crystal & symmetry & case & method & remark & energy relative to the P63mc (form 1) structure [meV/atom] \\
\hline
wurtzite ZnS & P63mc & started as wurtzite & r2SCAN meta-GGA & doubtful: it includes the strain energy of another functional's geometry & 1.67 \\
3C-carborundum & - & - & rSCAN & doubtful: it includes the strain energy of another functional's geometry & -0.14 \\
HgS & P63mc & started as P63mc (form 2) & r2SCAN meta-GGA & - & -0.15 \\